Calculated properties

ωB97X-D3(BJ) predicts that the insertion channel of the gas-phase SiHCl + MoCl5 reaction leading to Mo(SiHCl2)Cl4 (remark: an atom bridges the metal and another atom in the product) has a r(Mo···Cl) in the product (cleaved bond) of 4.00 Å, a Mayer bond order of the broken Mo-Cl bond in the product of 0.03, a d(Mo–Si) of the new bond in the product of 2.49 Å, a Mayer bond order of the product's new molybdenum–silicon bond of 0.87, a d(Si–Cl) of the new bond in the product of 2.03 Å and a Mayer bond order of the product's new silicon–chlorine bond of 1.24.

ωB97X-D3(BJ) predicts that the bimolecular gas-phase exchange MoO2Cl2 + SiF4 → MoO2ClF + SiClF3 has a reacting Mo-Cl bond length in reactant 1 of 2.24 Å, a first-reactant Mayer bond order for the Mo–Cl bond that undergoes reaction of 1.00, a Hirshfeld charge of Mo in the first reactant of 0.89 e, a length of the reacting Si–F bond in the second reactant of 1.57 Å, a Mayer bond order of the reacting Si-F bond in the second reactant of 1.20 and a q(Si) (Hirshfeld, second reactant) of 0.69 e.